crystal	case	theory	remark	QTAIM charge of the reacting Si atom in the transition state [e]	QTAIM charge of the reacting N atom in the transition state [e]	QTAIM charge of the reacting O atom in the transition state [e]	QTAIM charge of the reacting H atom in the transition state [e]
β-Si3N4(0001) with 6.0 Cl and 6.0 NH per nm²	etch step (*N)2(*NH)SiCl + H2O(g) → (*N)2SiCl(OH)···*NH2 (H2O adding across the Si-N back bond (to *NH)), 1.50 nm² cell	r²SCAN+rVV10	charges from the smooth valence density	3.06	-1.91	-1.39	0.58